Crystal; Space group; Method; Highest polar longitudinal optical phonon frequency [cm-1]
B4CuLu2O10; P21/c; r2SCAN and HSE06; 1303
AgTiF6; P-1; r2SCAN and HSE06; 743
Cr(BF4)2; C2/c; r2SCAN+U and HSE06; 1286
Mg2O8V3; C2/m; r2SCAN+U and HSE06; 846
Se3SnSr2; C2/c; r2SCAN and r2SCAN+rVV10; 198
Ba2NdMoO6; P-1; r2SCAN+U and HSE06; 733
Ga2Mg2Te5; P-3m1; r2SCAN and r2SCAN+rVV10; 264
O8SnTe3; Ia-3; r2SCAN; 813
AlGaS5Sr2; Cmc21; r2SCAN; 449
O2Si; R-3; r2SCAN; 1236
Ca2Fe(PO4)2·4H2O; P-1; r2SCAN+U and HSE06; 3346
AlGdO3 perovskite; Pnma; PBEsol; 725